amorphous phase of SiO2, reaction Si-O + CH3OH → Si-OCH3 + H-O of one molecule with one Si-O bond, one bond selected for low E_TS, r = 1.64 Å, CN(attacked Si) = 4 O, CN(leaving O) = 2 Si, θ(Si–O–Si) = 128° by r2SCAN+rVV10 (remark: barely checked against measurements; a learned potential made the glass; probably about 0.2 eV too low, to judge by coupled cluster on molecules) -> saddle-point energy (isolated molecule + pristine glass taken as zero) 0.18 eV, activation energy relative to the molecule's lowest-energy state next to the bond 0.51 eV
wurtzite AlN (space group P63mc), interstitial C, charge +3, spin 1/2, about C3v symmetry, nucleus: C with 3 N at 1.46 to 1.47 Å and 3 Al at 2.24 to 2.25 Å, part of the defect and with the most spin by r2SCAN on HSE06 geometries (remark: this charge is never the stable one; a lower, rearranged state exists; in a test radical the isotropic part was over 25% off the all-electron value) -> isotropic ¹³C hyperfine coupling constant 321 MHz, ¹³C anisotropic hyperfine parameter b (A∥ = a + 2b) 59.7 MHz
an O vacancy near the interface of amorphous Al2O3 on amorphous SiO2, 1.2 Å into the amorphous Al2O3 from interface 1, total charge +2, reaction: H in the O vacancy + H on a nearby anion → the vacancy + H2 by r2SCAN + transition-state theory with a kT/h prefactor (remark: one path at one site in one model; an end point may not be fully relaxed; more than one step, with one saddle converged; the reactants have a lower arrangement; not checked against measurements) -> log10 of the forward rate constant (s⁻¹) from the ZPE-corrected barrier at 125 °C 7.1, log10 of the forward rate constant (s⁻¹) from the ZPE-corrected barrier at 400 °C 9.7
amorphous multicomponent oxide with In, Ga and Zn cations in a mole ratio of 1:1:4, Zn atom (bonded to 4 O; 3.36 Å from the defect) at an O vacancy (charge 0; the missing O was bonded to 1 Ga and 3 Zn; nearest metals Zn at 1.5 Å, Ga at 1.6 Å, Zn at 2.2 Å, Zn at 2.6 Å and Zn at 2.8 Å) by r2SCAN (remark: not checked against measurements; a learned potential made the glass; includes a lasting rearrangement of the glass; with the core hole its sign may differ) -> Zn 1s binding energy shift in the initial-state approximation, relative to the Zn mean in the pristine film -0.20 eV, initial-state ΔBE(Zn 1s) vs. the same atom without the defect -0.07 eV